Computed values

LaI2Br(021) surface (Cmcm, No. 63); r2SCAN+rVV10; E_surf: 0.20 J/m2
Sc6Zr2O (P-3m1, No. 164); r2SCAN; shear modulus: 41 GPa; Young's modulus: 105 GPa
Cr3GaC2 (P6_3/mmc, No. 194); r2SCAN; incompressibility: 150 GPa
ThFe4Co (P-6m2); r2SCAN; largest site-resolved magnetic moment: 2.73 Bohr magnetons; net magnetization: 1.39 T; magnitude of the spin polarization at the Fermi level: 56 %; energetic preference for ferromagnetism over the lowest-lying alternative ordering: 90 meV per magnetic atom